DFT results

With PBEsol on rescaled r2SCAN geometries, we obtain for an additional H atom in a-TaN (averaged over cells, excluding ZPE) (remark: not checked against measurements; for H in metallic glasses such barriers are mostly above the measured ones; a learned potential made the glass) an activation energy for permeation per atom relative to H2 gas of 0.68 eV and a diffusion activation energy of 1.12 eV.